Computed values

Formula & Symmetry & Case & Method & Remark & Result \\
\hline
surface reaction Si$_2$Cl$_6$* → 2 SiCl$_3$* over the Si-terminated (112) plane of tetragonal MoSi$_2$ & - & - & harmonic transition-state theory on r2SCAN+rVV10//rev-vdW-DF2 & the same calculation in rev-vdW-DF2 missed its lab check on barriers; the path may rise further; only an estimate, as no saddle converged & log10(k$_f$/s⁻¹) at 200 °C 5.0; log10(k$_f$/s⁻¹) at 300 °C 6.3; log10(k$_f$/s⁻¹) at 400 °C 7.2; base-10 logarithm of the per-site reverse rate constant in s⁻¹ at 300 °C and unit coverages -9.9; common logarithm of the reaction probability per molecule striking the surface from the gas at 300 °C -5.9 \\
AlH$_3$(N(CH$_3$)$_3$)* → AlH$_2$(N(CH$_3$)$_3$)* + H* on Co(0001) & - & - & harmonic transition-state theory on r2SCAN+rVV10//rev-vdW-DF2 & the same calculation in rev-vdW-DF2 missed its lab check on barriers; it probably has a faster way to split & base-10 logarithm of the per-site reverse rate constant in s⁻¹ at 300 °C and unit coverages 11.8; common logarithm of the reaction probability per molecule striking the surface from the gas at 300 °C 0.0 \\
protonolysis reaction Zn(C2H5)2 + (CH3)2NNH2 → Zn(CH3N(CH3)NH)(C2H5) + C2H6 in the gas phase & - & - & transition-state theory with Eckart tunneling on PBE0-D3(BJ)//ωB97X-D3(BJ) & the same calculation in ωB97M-V missed its lab check on rates & log10 k at 100 °C (high-pressure limit, k in cm³ molecule⁻¹ s⁻¹) -26.0; log10 k at 200 °C (high-pressure limit, k in cm³ molecule⁻¹ s⁻¹) -23.9; log10 k at 300 °C (high-pressure limit, k in cm³ molecule⁻¹ s⁻¹) -22.5; log10 k at 400 °C (high-pressure limit, k in cm³ molecule⁻¹ s⁻¹) -21.5 \\
NiAl & Pm-3m & W migration by the vacancy mechanism, on Ni's site, paired with a vacancy of Ni & r2SCAN & - & QTAIM charge of W in the ground-state configuration -3.36 e; W magnetic moment in the lowest-energy configuration 0.0 Bohr magnetons; relaxation volume in the lowest-energy state 5.9 Å3; closest W-Al contact in the lowest-energy structure 2.55 Å; closest W-Ni contact in the lowest-energy structure 2.88 Å \\